| Crystal | Symmetry | System | Theory | Remark | Result | lab value |
|---|---|---|---|---|---|---|
| YLuO3 | Pnma, orthorhombic | under biaxial strain of +1.5% in the (100) plane | hybrid DFT (HSE06) | - | computed smallest direct gap 5.899 eV | - |
| RaIrPtO6 | P312, trigonal | - | hybrid DFT (HSE06) | doubtful: the run may have ended in a false, metastable or unconverged electronic or spin state | net moment 0.1 μB/atom | - |
| H2MnO2 | C2/m, monoclinic | under biaxial strain of -3% in the (001) plane | rev-vdW-DF2 | - | largest spin moment on one atom 4.448 μB; energy relative to the unstrained cell 8.552 meV/atom; mean in-plane stress, positive in tension -4.932 GPa | unstrained H2MnO2 (trigonal, P-3m1): ordered moment 4.9 μB (for Mn, 4.2 K) |
| SnPtS4 | P3m1, trigonal | - | rev-vdW-DF2 | - | volume 21 Å³/atom | - |
| delafossite AgScO2 | R-3m, rhombohedral | - | SevenNet-l3i5+D3(BJ) (machine-learned potential) | - | volume 14 Å³/atom | - |
| CrRu2Rh6 | C2/m, monoclinic | (001) biaxial strain, ε_∥ = +2.4%, ε_⊥ = 0 | hybrid DFT (HSE06) | - | density of states within about 0.2 eV of the Fermi level 0.795 states/eV per atom; energy relative to the unstrained cell 31.79 meV/atom; mean in-plane stress, positive in tension 14.93 GPa | - |
| TiWCo5Pt | Pmm2, orthorhombic | - | hybrid DFT (HSE06) | - | energy of formation 0.2 eV/atom | - |
| WTi5Al2 | P-4m2, tetragonal | - | r²SCAN+D3(BJ) | - | density of states within about 0.2 eV of the Fermi level 1.122 states/eV per atom; spin polarisation near the Fermi level 18.64 %; largest spin moment on one atom 0.424 μB | - |